Formula; System; Functional; Remark; Vertical charge transition level above the ZnO VBM (charge +1 → 0) [eV]; Energy gained by relaxing the defect in charge state 0 from the geometry of charge state +1 [eV]; Vertical charge transition level above the ZnO VBM (charge 0 → +1) [eV]; Energy gained by relaxing the defect in charge state +1 from the geometry of charge state 0 [eV]; ΔQ = (Σ mi ΔR_i²)^½ between charge states +1 and 0 [amu^½ Å]
O monovacancy near the interface of ZnO(11-20) capped with amorphous Al2O3; d_int = 0.5 Å in ZnO (interface #1), 1NN shell: 1 Al, 3 Zn; hybrid DFT (HSE06); "one site in one model; a metastable level; this method missed its lab check; includes rebonding"; 3.04; 1.11; 0.60; 1.33; 5.7